Simulation summary

clean W(100), one impact of a neutral 15 eV He atom, incident along the normal, on a line that passes 0.70 Å from W at the top and 1.64 Å from W 1.5 Å below the top, slab at 0 K by r²SCAN molecular dynamics (remark: one trajectory, not a mean) → peak depth of the impinging He relative to the slab's highest atom (negative on the vacuum side) -0.77 Å, shortest distance reached between the projectile and any tungsten atom 1.18 Å, highest recoil energy among the slab's tungsten atoms 0.58 eV
diamond cubic Si (Fd-3m), vacancy of Si next to interstitial F, charge 0, spin 1/2, about Cs symmetry, nucleus: Si with 4 Si at 2.35 to 2.36 Å, 3.72 Å from the atom with the most spin by DD-PBE0 on HSE06 geometries → site spin magnetisation (Voronoi-cell integration) 0.040 electrons
gallium zinc oxide (amorphous, 1 Ga per 1 Zn), H atom (neighbours Ga at 1.56 Å (which has 3 O); nearest O at 2.74 and 2.89 Å) at an O vacancy holding two H (charge +2; as one H on metal and a hydroxyl; the missing O was bonded to 2 Ga and 2 Zn; nearest metals Ga at 1.8 Å, Zn at 2.6 Å, Zn at 2.9 Å, Ga at 3.0 Å and Zn at 3.1 Å) by r2SCAN meta-GGA (remark: such values missed their lab check, which had only other elements; a learned potential made the glass) → ²H C_Q 0.076 MHz, quadrupolar asymmetry 0.04
SiC (F4̄3m, no. 216), slip by 1/2[11̄0] on the (111) plane, on the shuffle plane, slip plane compressed equibiaxially by 2% by PBEsol on r²SCAN geometries (remark: not checked against measurements) → unstable stacking-fault energy, relaxed only along the normal 3629 mJ/m²
clean Cu(111), O atom (bonded to C, and to Cu of the surface) of intact adsorbed tBuCOOH, surface coverage 1.14 nm⁻² by PBEsol ΔSCF on r²SCAN+rVV10 geometries (remark: its lab check passed, but had no case like this) → BE(O 1s) relative to the Fermi edge with single-line experimental calibration 532.08 eV
bare Mo(110), ordered monolayer of the alkyne C12H5F17 (R-C≡CH → RCC* + ½ H2, R = 1H,1H,2H,2H-perfluorodecyl), 2.86 molecules per nm², 1 per cell by r²SCAN+rVV10 on rev-vdW-DF2 geometries (remark: this kind of calculation missed its lab check; such changes were mostly too negative) → change in work function after coating (Δφ) 0.41 eV
t-ZrO₂ (112) slab in vacuum (P42/nmc, 8 cation layers), indexed with a = 3.6 Å, b = 3.6 Å, c = 5.2 Å, coverage of 1 NH₃ per 37 Å² on each surface by r²SCAN+rVV10 (remark: not checked against measurements; it may have no barrier to the lower form; sensitive to the arrangement of H; only metastable; the k-mesh can miss a band edge) → depth of the valence band maximum below the higher of the two surface vacuum levels 6.14 eV, ionisation energy I measured to the lower of the slab's two vacuum levels 6.01 eV, electron affinity (E_vac − EC), higher-E_vac face 2.59 eV, χ (surface with lower E_vac) 2.45 eV, theoretical electronic band gap (counting any surface states) 3.55 eV
gaseous SOF3, name: trifluorooxosulfur by ωB97X-D3(BJ) → largest F–S–O bond angle 110 °
antiperovskite Ni₃CdN, r²SCAN geometry by HSE06 hybrid DFT → vF (Fermi-surface average) 5.63 ×10⁵ m/s
TS for the gas-phase reaction of Si(CH₃)₃(OCH₃) with SiH(NH₂)₃ to give SiH(CH₃)₃ and Si(NH₂)₃(OCH₃), singlet path; second reactant: a molecular model of a hydride on nitride; surface modeled: silicon nitride by ωB97X-D3(BJ) → modulus of the imaginary frequency ω‡ 140 cm-1, net charge of the first reactant fragment from Hirshfeld population analysis 0.02 e
zinc and niobium co-doped GaN, hexagonal BN-like polymorph with planarity enforced, 8.33% and 4.17% of cation sites respectively, zero stress, one Ga₄₂Zn₄Nb₂N₄₈ special quasirandom structure (SQS) by HSE06 on r²SCAN+rVV10 geometries (remark: not checked against measurements) → ΔE_VBM with respect to the wurtzite phase (aligned at anion sites) 0.37 eV, conduction band edge position relative to the wurtzite conduction band edge, aligned at the anions -0.02 eV
In-Ga-Zn oxide (amorphous, 4:2:3 metal atomic ratio), O atom (bonded to 2 In and 2 Zn; 2.80 Å from the defect) at an O vacancy (charge 0; the missing O was bonded to 1 In, 1 Ga and 1 Zn; nearest metals In at 1.4 Å, Zn at 1.9 Å, Zn at 2.7 Å, Ga at 3.1 Å and In at 3.4 Å) by r2SCAN meta-GGA (remark: such values missed their lab check; a learned potential made the glass) → nuclear quadrupole coupling constant C_Q of ¹⁷O 2.38 MHz, quadrupolar asymmetry 0.62
the gas-phase dissociation RhCp(CO)(NMe3) → RhCp(NMe3) + CO by B2GP-PLYP-D3(BJ)//ωB97X-D3(BJ) (remark: not checked against measurements) → BDE(0 K) 2.61 eV
HfO₂/SiO₂/Si(001) stack with La doping in the dielectric, O atom (bonded to 3 Hf at 2.06 to 2.25 Å and 1 La at 2.49 Å; 2.5 Å into the amorphous HfO2 from the SiO2/HfO2 interface nearest the channel's lower face) in a stack by r²SCAN ΔSCF on HSE06 geometries (remark: atoms' shifts narrowly missed their lab check; one small model of the interface; includes this model's interface dipole) → O 1s XPS chemical shift referenced to the mean line in the interior of the amorphous SiO₂ above the channel -2.06 eV
pristine am-InGaZnO₄ surface, Ga atom (bonded to 2 C, and to O of the surface) of intact adsorbed GaEt3, surface coverage 0.86 nm⁻² by PBEsol ΔSCF on r²SCAN+rVV10 geometries (remark: its lab check passed, but had no case like this; one small patch, and a learned potential made the glass; partly dissociated, with a bond stretched by over 18%; at best metastable, as a reacted form is lower) → ΔBE(Ga 2p3/2) vs. the substrate peak 0.01 eV
indium zinc oxide (amorphous, 1 In per 1 Zn), O atom (bonded to 2 In and 2 Zn at 1.95 to 2.21 Å), quenched sample no. 1, free of defects by r²SCAN with semicore states (remark: such values missed their lab check; a learned potential made the glass) → nuclear quadrupole coupling constant C_Q of ¹⁷O 1.28 MHz
NH₂/NH-terminated amorphous Si₃N₄ (4.3 NH₂/nm², 4.3 NH/nm²), reaction N-H* + HfCp2Cl2 → N-Hf(C5H5)2Cl* + HCl (HfCp2Cl2 = dichlorobis(cyclopentadienyl)hafnium) at a full inhibitor layer of acetic acid (bound by AcOH + NH2* → C2H3O2* + NH3; 4.3 per nm²), less one molecule per cell,, 1.16 nm² periodic slab, gas held at 10 Pa by transition-state theory on rev-vdW-DF2//r²SCAN+rVV10 (remark: not checked against measurements; a spectator ligand has slipped on or left its metal; its edge-sharing tetrahedra may be unusually reactive; one patch of a glass that a learned potential made; the slab has a lower form; with estimated vibrations) → base-10 logarithm of the per-site net rate in s⁻¹ at 150 °C, assuming no competing reactions -28.2, base-10 logarithm of the per-site net rate in s⁻¹ at 250 °C, assuming no competing reactions -23.3, base-10 logarithm of the per-site net rate in s⁻¹ at 350 °C, assuming no competing reactions -19.9
fcc Ca (Fm3̄m, no. 225), r²SCAN geometry by r²SCAN + Boltzmann transport with a constant mean free path (remark: this method missed its lab check; the bands' parts of the mean Hall coefficient nearly cancel, so unequal scattering could change even its sign) → nH(295 K) from the magnitude of the mean Hall coefficient 21.3 ×10²² cm⁻³, Hall-effect mobility at 295 K per nm of carrier mean free path 0.230 cm² V⁻¹ s⁻¹
non-crystalline HfO₂ with 6.7 surface OH groups per square nanometer, reaction O-H* + Hf(NMe2)4 → O-Hf(NMe2)3* + HNMe2 (Hf(NMe2)4 = tetrakis(dimethylamido)hafnium) at a full inhibitor layer of hexamethyldisilazane (bound by SiMe3(NHSiMe3) + H* → SiC3H9* + SiC3H11N; 2.5 per nm²), less one molecule per cell,, 1.19 nm² supercell by r²SCAN+rVV10 (remark: not checked against measurements; from a constrained structure, not a true saddle; one patch of a glass that a learned potential made; the top may be a constrained point on the way into the layer) → TS energy relative to separated reactants -0.90 eV, ETS(inhibited) − ETS(uninhibited), each at its best site 1.15 eV
clean Ir(111), reaction Ru(EtCp)2 → C14H17Ru* + H* (dissociative adsorption), 1.02 nm² surface cell by r²SCAN+rVV10 (remark: not checked against measurements; other bonds change too) → reaction energy relative to the separated reactants -1.26 eV
clean Ru(0001), HfCl4 adsorbed on a full inhibitor layer of 2,2,6,6-tetramethyl-3,5-heptanedione (enol) (bound by Hthd → C11H19O2* + ½ H2; 1.9 per nm²), less one molecule per cell,, 1.57 nm² supercell by optB88-vdW//r²SCAN+rVV10 (remark: not checked against measurements) → energy of molecular adsorption, with negative values meaning bound -2.61 eV
the aqueous half-reaction [Ru(C2O4)(H2O)4]⁺ + e⁻ ⇌ [Ru(C2O4)(H2O)4], ligand, in any protonation state: oxalate by ωB97M-V/C-PCM//B3LYP-D4 with no outer waters and a literature proton hydration energy (remark: the same calculation in ωB97M-V/SMD missed its lab check) → standard electrode potential vs SHE 0.70 V
the aqueous equilibrium [VO2(H2O)4]⁺ + C6H8O7 ⇌ [VO(C6H7O7)(OH)(H2O)]⁺ + 3 H2O, ligand, in any protonation state: citrate by ωB97M-V/SMD//B3LYP-D4 with no outer waters (remark: not checked against measurements, and ωB97M-V/SMD's mean absolute error on binding constants is 8.1 log units) → decimal logarithm of the equilibrium constant K at 25 °C 3.5, standard-state reaction Gibbs free energy (25 °C) -19.7 kJ mol⁻¹
α-cristobalite SiO2(101) with 4.9 single silanols per nm², reaction O-Si(SiCl3)Cl2* + H → O-Si(SiCl3)Cl* + HCl (ligand's removal by a hydrogen atom; following O-H* + Si2Cl6 → O-Si(SiCl3)Cl2* + HCl; the grafted Si is bonded to one O of the surface; SiCl3 = trichlorosilyl), 1.63 nm² cell by ωB97M-V//r²SCAN+rVV10 (remark: not checked against measurements) → E_ads of the unreacted molecule (negative = bound) 0.04 eV, E_rxn (separated products vs. separated reactants) 0.32 eV, energy of the adsorbed products relative to the separated reactants, before desorption 0.00 eV, desorption energy of the gaseous product 0.32 eV